First-principles data

| crystal | space group | system | theory | remark | ionization potential [eV] | observed |
|---|---|---|---|---|---|---|
| RaCa2As2 | P-3m1 | (10-11) surface, 11.2 Å film | PBEsol | - | 3.22 | - |
| Ag₂HgGeS₃Se(010) slab | Cm | 4.0 Å film | r2SCAN | - | 6.10 | - |
| SnPO₃F | P2₁/c | isolated sheet, 2 layers | r2SCAN+rVV10 | - | 6.73 | - |
| CuPdBiSe₃(010) slab | P2₁2₁2₁ | 4.0 Å film | PBEsol | - | 5.07 | - |
| Ca₂Ti₃O₈(110) slab | C2/m | 15.7 Å film | HISS | - | 7.71 | - |
| KCN | Pmmn | (001) surface, 10.5 Å film | PBEsol+D3(BJ) | - | 6.32 | - |
| ScGa₂N₃(110) slab | Cmc2₁ | 9.7 Å film | LDA | - | 5.13 | - |
| NaCaP | F-43m | (110) surface, 4.7 Å film | r2SCAN+D3(BJ) | - | 3.72 | - |
| BaI₄(010) slab | P1̄ | 15.7 Å film | HSE12 | - | 6.65 | - |
| barite (BaSO₄) | - | (100) face, 4.4 Å film | HSE12+SOC | - | 8.13 | - |
| Hf₃PtS₈ | - | neutral Pt_{Hf} (site 1 of 2) in a sheet, 36-atom cell | HSE06 | - | 6.87 | - |
| ZnO(110) slab | I4/m | 17.4 Å film | WC | - | 5.84 | ZnO (P63mc): ionisation energy = 7.82 eV (photothreshold) |
| YWN₃(010) slab | Pmc2₁ | 17.7 Å film | PBEsol | - | 5.01 | - |
| InAs(001) slab | P4₂/mnm | 6.5 Å film | WC | - | 4.87 | InAs (F-43m): ionisation energy = 5.31 eV (photothreshold) |
| BaZn2Bi2 | P-3m1 | (10-11) surface, 10.8 Å film | r2SCAN | - | 3.71 | - |
| RhAsTe | - | thin (001)-oriented layer, about 12 Å thick, with Sb for the outermost As | WC | - | 4.86 | - |
| Pb₂CdSn₂S₅(112̄0) slab | R3̄m | 8.1 Å film | HSE06 | - | 4.97 | - |
| AmOCl | P4/nmm | (100) surface, 5.9 Å film | HSE06 | - | 5.17 | - |
| Mo₅Se₈Te₂ | - | neutral v_{Te} (site 2 of 2) in a sheet, 30-atom cell | HSE06@PBE | doubtful | 5.22 | - |
| AsSe₂ | C2 | isolated sheet, 2 layers | TASK | doubtful | 5.33 | - |
| In3GaP2Sb2 | R3m | (11-20) surface, 10.8 Å film | PBEsol | - | 4.82 | - |
| Cd₂Hg₂ZnS₅(010) slab | Cm | 8.1 Å film | HSE06 | - | 6.41 | - |
| SnGeO4 | Pmmm | (001) surface, 9.8 Å film | HSE06 | - | 7.83 | - |
| CdI2-type VBr₂ | - | isolated sheet, 2 layers | LAK | not the ground state | 5.39 | - |